Computed values

| Formula | Symmetry | Case | Theory | Remark | Result |
|---|---|---|---|---|---|
| H at a subsurface interstitial site of Cu(111) | - | 2.0 hydrogen atoms per nm², in the most stable of the sites lying 2.15 to 4.3 Å under the surface | BEEF-vdW on rescaled rev-vdW-DF2 geometries | - | absorption energy (H taken from gaseous ½ H2, negative if exothermic) 0.67 eV |
| amorphous SiO2 sandwiched between Mo(110) electrodes with 1.8 additional O atoms/nm² | - | O atom (bonded to 1 Si at 1.57 Å and 1 La at 2.24 Å with an angle of 120°; bonded to the added La; 3.5 Å into the amorphous SiO2 from the electrode's outer plane) at La on Si's site (3.9 Å into the amorphous SiO2 from the electrode's outer plane) in a stack | r²SCAN ΔSCF | atoms' shifts narrowly missed their lab check; one small model of the interface; the stack has a lower, rebuilt form; includes a wider rearrangement of the stack; atoms move off their sites | core-level O 1s binding-energy shift (relative to the same atom without the defect) -2.49 eV |
| interface-adjacent O vacancy for o-Hf0.5Zr0.5O2(100) on a-Al2O3 | - | 1.9 Å into the amorphous Al2O3 from interface 2, at a site bonded to 3 Al, Fermi level at the VBM of orthorhombic Hf0.5Zr0.5O2, against O2 molecules | DFT (r2SCAN) | one site in one model; not converged with the cell's size; not checked against measurements | formation energy (charge +1) 4.31 eV; formation energy (charge 0) 6.69 eV |
| initially bare Si(100), with buckled dimers (p(2×2)), after adsorbing 8.5 I per nm² | - | 1.18 nm² cell | HSE06//r²SCAN+rVV10 | a rebuilt layer, which a real surface needn't reach; r2SCAN+rVV10 missed its lab check on level shifts | highest occupied level of the slab's upper half (relative to vacuum) -5.75 eV; lowest unoccupied level of the slab's upper half (relative to vacuum) -4.63 eV |
| gas-phase ion-pair formation e⁻ + FeCp(SiH3)(CO)2 → Fe(SiH3)(CO)2⁺ (rearranged) + Cp⁻ + e⁻ | - | - | ωB97M-V//ωB97X-D3(BJ) | not checked against measurements; the double hybrid and the other functionals disagree; spin-contaminated | thermochemical threshold energy at 0 K 9.46 eV |
| F-43m BAs with [Be_B] = 2.3×10²¹ cm⁻³ (6.25% of B sites) | - | neutral dopants arranged periodically, cell fixed to the undoped r2SCAN cell | DFT (r2SCAN) | not checked against measurements | change from spin-orbit coupling in the Fermi level's depth in the band (undoped host with as many holes in rigid bands) 0.065 eV |
| MoN | Pnma | P trapped at a vacancy of Mo, P next to 3 N, including the vacancy's formation, P taken from P2 gas, removed Mo referred to the pure element | RPBE on rescaled r²SCAN geometries | not checked against measurements; the defect's cell may have distorted, which slightly raises its energy | solution energy (without zero-point energy) 2.71 eV; solution energy (with zero-point energy from r2SCAN) 2.76 eV |
| α-Al2O3 | R-3c | interstitial Ag, net spin 1 μB at charge +2 and 0 μB at charge +1 | DD-r²SCAN | the same atoms are lower as another defect; from an extrapolated curve; such barriers missed their lab check, and real ones can be far lower | classical capture barrier from the configuration-coordinate curves (hole capture at charge +1) 0.48 eV |
| monoclinic hafnium(IV) oxide | - | La at the Hf position complexed with W at the Hf position (La_Hf–W_Hf), defect charge of +1 | DFT (r2SCAN) | such values missed their lab check, which had only other elements | initial-state Hf 4f binding-energy shift from the perfect crystal (one atom 3.4 Å from the defect's centre) 0.41 eV; initial-state Hf 4f binding-energy shift from the perfect crystal (one atom 4.5 Å from the defect's centre) 0.27 eV; initial-state Hf 4f binding-energy shift from the perfect crystal (one atom 4.7 Å from the defect's centre) 0.05 eV |
| amorphous Ga-Zn oxide (Ga:Zn = 2:1) | - | O atom (bonded to 2 Ga and 1 Zn; 3.20 Å from the defect) (the lower in coupling of 2 such) at an O vacancy (charge +2; the missing O was bonded to 3 Ga; nearest metals Ga at 1.9 Å, Ga at 1.9 Å, Ga at 2.1 Å, Ga at 3.2 Å and Zn at 3.5 Å) | HSE06 on r²SCAN geometries | such values missed their lab check; a learned potential made the glass; includes a lasting rearrangement of the glass; the sign means little, as η is near 1 | quadrupole coupling C_Q of ¹⁷O -5.60 MHz |
| rock-salt magnesium monoxide | - | Ge at the Mg position (Ge_Mg), charge state +1, S = 1/2, approximately Oh symmetry | r²SCAN on HSE06 geometries | this charge is never the stable one | net spin on all the Ge atoms 0.35 electrons; net spin on all the Mg atoms 0.05 electrons; net spin on all the O atoms 0.60 electrons |
| HI(ads) → H(ads) + I(ads) on Ru(0001) at 11.8 nm⁻² F precoverage | - | in-plane cell area 1.02 nm² | optB88-vdW//rev-vdW-DF2 | the same calculation in rev-vdW-DF2 missed its lab check on clean surfaces' barriers; the clean surface's value is doubtful | energy of the transition state less that on the clean surface, both relative to the gas 0.81 eV |
| cubic yttrium sesquioxide | Ia-3 | Si at the Y position complexed with Si at the Y position (Si_Y–Si_Y), charge +2, C1 symmetry, atom: the other of the defect's two Si, with 4 O as neighbours | DFT (r2SCAN) | - | single-atom (Einstein) wavenumber (stiffest axis, with all other atoms held) 626 cm-1; single-atom (Einstein) wavenumber (middle axis, with all other atoms held) 570 cm-1; single-atom (Einstein) wavenumber (softest axis, with all other atoms held) 557 cm-1 |
| zinc-blende SiGe | - | Sn at the Ge position complexed with a Si monovacancy (Sn_Ge–V_Si), an ordered alloy, charge -1, spin 1/2, about Cs symmetry, nucleus: Si with 3 Ge at 2.39 to 2.45 Å and 1 Sn at 2.73 Å, 4.29 Å from the atom with the most spin, mean of 2 alike | r²SCAN on HSE06 geometries | sensitive to the k-mesh | net spin on the atom (in its Voronoi cell) 0.081 electrons |
| shorted FeCAP made of (001)-oriented Pca21 Hf0.5Zr0.5O2 and (111)-oriented, tantalum-terminated TaN electrodes | - | 8 cation planes thick, ordered alloy, rock-salt TaN strained to fit the film, abrupt single-domain model, polarization counted from cubic fluorite, with 1/2 F added for each outermost cation at its top interface | PBEsol on r²SCAN+rVV10 geometries | not checked against measurements; an electrode reconstructed | difference between the polarities in the two interfaces' mean electron barrier (polarized up minus down) -0.56 eV; energy difference between the polarities (polarized up minus down) -0.07 J/m² |
| antipolar orthorhombic (Pbca) ZrO2 with La on 6.25% of the cation sites and F on 3.12% of the anion sites | - | stress-free, one quasi-random Zr30La2O62F2 cell | DFT (PBEsol) | not checked against measurements | energy relative to the polar Pca21 phase -5.5 meV per formula unit |
| amorphous indium gallium oxide with an atomic In:Ga ratio of 1:2 | - | O atom (bonded to 3 Ga at 1.83 to 2.04 Å), quenched structure 8, no defects | HSE06 on r²SCAN geometries | such values missed their lab check; a learned potential made the glass | quadrupole coupling C_Q of ¹⁷O 5.04 MHz |
| H interstitial near where Si3N4 meets the (1-100) face of GaN | - | on the a-Si3N4 side, 0.8 Å from interface 2, bonds: 1 N at charge +1, 1 Ga and 1 Si at charge -1 | TASK | one site in one model; the same calculation in HSE06 missed its lab check | effective correlation energy U (charge 0) -3.81 eV |
| C on Si's site near the interface of nitrided SiO2 on the polar faces of 4H-SiC | - | 1.9 Å into the amorphous SiO2 from interface 2, the C face, (000-1), of 4H-SiC against nitrided SiO2, at a site bonded to 4 O, Fermi level at the VBM of 4H-SiC, against graphite and Si | DFT (r2SCAN) | one site in one model; includes a wider rearrangement of the stack; its rebonding leaves an atom further out short of a bond; involves a charge that breaks a bond of the interface's own; not converged with the cell's size; not checked against measurements | formation energy (charge -1) 7.77 eV; formation energy (charge -2) 9.59 eV |
| rutile tin(IV) oxide | - | Ga at the Sn position complexed with Sb at the Sn position (Ga_Sn–Sb_Sn), charge +1, spin 1/2, about Cs symmetry, nucleus: Sn with 6 O at 2.00 to 2.18 Å, 2.18 Å from the atom with the most spin | hybrid DFT (HSE06) | - | net spin on the atom (in its Voronoi cell) -0.006 electrons; net s spin on the atom (in its PAW sphere) -0.003 electrons; net p spin on the atom (in its PAW sphere) -0.006 electrons; net d spin on the atom (in its PAW sphere) -0.003 electrons; net f spin on the atom (in its PAW sphere) 0.001 electrons |
| a 5-atom Zn cluster on bare GaAs(110) | - | lowest form found, unreacted with the surface | r²SCAN+rVV10 | this method missed its lab check; the flat form isn't level | binding energy per atom against isolated adatoms (positive if bound) 0.05 eV; energy per atom relative to the bulk metal 0.62 eV; binding energy per atom against free atoms (positive if bound) 1.07 eV; energy to split into adsorbed clusters of 3 and 2 atoms 0.19 eV |
| AlN with dual cation substitution by Ca (16.7%) and Ti (16.7%) in the layered-hexagonal (h-BN-type) phase, layers held planar | - | εxx = εyy = +2% referred to the wurtzite phase's (0001) plane, one SQS realization, Al32Ca8Ti8N48 | DFT (PBEsol) | the same calculation in HSE06 missed its lab check | calculated band gap (counting any defect levels) 0.4 eV |
| bare wurtzite ZnO(10-10) | - | Cl atom (bonded to 2 Zn of the surface) of reacted SiMe3Cl (split into C3H9Si (on O) and Cl (on Zn)), coverage 0.75 per nm² | r²SCAN ΔSCF on r²SCAN+rVV10 geometries | its lab check passed, but had no case like this; other products may be lower | core-level Cl 2p3/2 binding energy (from the vacuum level of the adsorbate-free surface, calibrated to one measured line) 203.73 eV |
| bare Al(111) | - | Si atom (in Cl2HSi; bonded to H and 2 Cl, and to Al of the surface) of reacted SiHCl3 (split into Cl2HSi (on Al) and Cl (on Al)), coverage 0.91 per nm² | r²SCAN ΔSCF on r²SCAN+rVV10 geometries | not checked against measurements; other products may be lower | core-level Si 2p3/2 binding-energy shift (relative to Si bonded to H and 3 Cl in gaseous SiHCl3, after adding the adsorbate-free surface's work function) -4.42 eV; initial-state part of the Si 2p3/2 shift (relative to Si bonded to H and 3 Cl in gaseous SiHCl3, after adding the adsorbate-free surface's work function) -1.57 eV; final-state (screening) part of the Si 2p3/2 shift (relative to Si bonded to H and 3 Cl in gaseous SiHCl3, after adding the adsorbate-free surface's work function) -2.85 eV |
| m-zirconium(IV) oxide | - | Si at the Zr position complexed with an O monovacancy (Si_Zr–V_O), charge -1, spin 1/2, on the O site with 3 Zr at a mean 2.09 Å, about C1 symmetry, nucleus: Zr with 7 O at 2.04 to 2.29 Å, 3.41 Å from the atom with the most spin | PBEsol on HSE06 geometries | the isotropic part lacks core polarization | axial ⁹¹Zr hyperfine coupling b (A∥ = a + 2b) -1.06 MHz |
| zirconium boride | P6/mmm | vacancy-mediated migration of Cd, substitutional on the Zr site, paired with a Zr vacancy, chemical potentials limited by the elemental phases or spontaneous vacancy formation, competing compounds neglected | RPBE on r²SCAN geometries | the same calculation in r2SCAN missed its lab check; may not be converged with the cell's size; diffusion in real samples may be far faster | activation energy of diffusion with equilibrium vacancies (Zr-rich) 9.95 eV; activation energy of diffusion with equilibrium vacancies (B-rich) 6.96 eV |
| otherwise uncovered (10-10) surface of AlN | - | reaction NH2* + H* → NH* + H2(g) (elimination from an adsorbed fragment; the group's H leaves with the other site's H) at two bonded surface atoms (Al-NH2 and N-H), A = 1.23 nm² per surface cell | RPBE//r²SCAN+rVV10 | not checked against measurements; a structure isn't fully relaxed; other bonds change too; the path's product lies well above the lowest; the surface rearranged as it relaxed | reverse barrier (from the adsorbed products) 0.85 eV |
| hydroxylated h-La2O3(0001) slab carrying 10.0 OH groups per nm² | - | band of the bend of OH bonded to three La (the highest in wavenumber of 3 such; one mode per cell) at the reacting site before the step O-H* + MoO2Cl2 → O-MoO2Cl* + HCl, in-plane cell area of 1.2 nm² | rev-vdW-DF2 | such values missed their lab check in r2SCAN+rVV10; one of several forms of this termination | harmonic wavenumber 731 cm-1 |
| amorphous indium zinc oxide with an atomic In:Zn ratio of 1:3 | - | Zn atom (bonded to 4 O and 1 H; to 4 O without the defect; 1.93 Å from the defect) at interstitial H (charge -1; as H on metal; nearest metals Zn at 1.6 Å, Zn at 1.9 Å, In at 2.2 Å, Zn at 3.0 Å and Zn at 3.1 Å) | LAK on r²SCAN geometries | such values missed their lab check; a learned potential made the glass; usually not the lowest form at this charge | quadrupole coupling C_Q of ⁶⁷Zn 23.9 MHz |
| surface reaction CH3OH_ads → CH3_ads + OH_ads on Ir(111) with an O precoverage of 9.7 × 10¹⁴ atoms/cm² | - | in-plane cell area 1.03 nm² | rev-vdW-DF2 | this method missed its lab check on clean surfaces' barriers; the barrier may be too high, as the path starts above the reactants' lowest state; the layer rearranges into a higher form than its reference, and a lower one may exist; the search may have missed a lower arrangement of the layer | energy of the transition state relative to the gas-phase reactant 1.69 eV; energy of the transition state less that on the clean surface, both relative to the gas 0.24 eV |
| W | Im-3m | Zr migration by the vacancy mechanism, path: the lowest for long-range travel, on W's site, paired with a vacancy of W | DFT (r2SCAN) | the same calculation in PBEsol missed its lab check | lowest principal value of the saddle's elastic dipole less the ground state's orientation average (positive if it expands the crystal) -4.5 eV; middle principal value of the saddle's elastic dipole less the ground state's orientation average (positive if it expands the crystal) 3.2 eV; highest principal value of the saddle's elastic dipole less the ground state's orientation average (positive if it expands the crystal) 5.5 eV |
| wurtzite AlN with Zn on 8.33% of the cation sites and Hf on 8.33% of the cation sites | - | (0001) film at -1% biaxial strain, one quasi-random Al40Zn4Hf4N48 cell, uniform polarization reversal through the layered hexagonal structure | HSE06 on r²SCAN+rVV10 geometries | - | calculated band gap (at the transition state) 3.3 eV |